formula  system  method  remark  result
amorphous SiO2 with 4.1 OH per nm²  reaction O-H* + Si(nPr)(OMe)3 → O-Si(nPr)(OMe)2* + MeOH (first ligand exchange), 1.45 nm² cell  HSE06-D3(BJ)//r²SCAN+rVV10  r2SCAN+rVV10 missed its lab check on barriers; one patch of a glass that a learned potential made  activation barrier relative to the adsorbed state 1.57 eV; apparent activation energy (TS relative to the separated reactants) 0.02 eV; barrier for the back reaction of the adsorbed products 1.56 eV; energetic span δE, max(Ej − Ei) with state j after state i, desorption included 1.57 eV
Si(110) slab with one H adsorbed on each Si atom of the top layer  reaction Si-H* + BuSH → Si-SBu* + H2 (BuSH = butanethiol), 1.25 nm² cell  ωB97M-V//r²SCAN+rVV10  r2SCAN+rVV10 missed its lab check on barriers  activation energy from the adsorbed state 2.15 eV; apparent barrier (transition state vs. separated reactants) 1.68 eV